DFT-PBEsol predicts that Ru₄Co (space group No. 166) (+2.4% biaxial strain parallel to (0001)) has a calculated band-gap energy of 0.00 eV.

GW (G0W0@PBE) predicts that HZO (space group No. 115) (+1.6% biaxial strain parallel to (110)) has a calculated band-gap energy of 5.84 eV.

PBE0@PBE predicts that Mg2SnSiN4 (space group I-4) (at 8 GPa) has a calculated band-gap energy of 4.35 eV.

rev-vdW-DF2 gives Lu₂MnGeTe₅ (space group No. 156) (remark: doubtful: the gap is so narrow that the bands may be crossed or inverted) a calculated band-gap energy of 0.06 eV.

SCAN gives tantalum pentoxide (space group No. 65) (-3% biaxial strain parallel to (001)) a calculated band-gap energy of 2.58 eV. When unstrained Ta2O5 (phase not stated) is measured, the band gap is 3.9 eV.

DFT-HSE06 predicts that CdZnS₂ (space group No. 115) (-3% biaxial strain parallel to (001)) has a calculated band-gap energy of 2.10 eV.

BLYP gives B2 TiRu (space group Pm-3m) a calculated band-gap energy of 0.00 eV. Experimentally, TiRu (Pm-3m) has a band gap of 0 eV (B2, a metal, no gap).

PBE+D3 predicts that MgZnTe₂ (space group No. 156) (+1.2% biaxial strain parallel to (0001)) has a calculated band-gap energy of 1.37 eV.

DFT-PBEsol predicts that Al₅P₃As₂ (space group No. 44) has a calculated band-gap energy of 1.20 eV.

GW (G0W0@PBE) predicts that InAlSb₂ (space group No. 115) has a calculated band-gap energy of 0.87 eV.

DFT-PBEsol predicts that Pb₃STe₂ (space group No. 65) has a calculated band-gap energy of 0.00 eV.

HSE03 predicts that BiTaSe₄ (space group No. 88) has a calculated band-gap energy of 0.88 eV.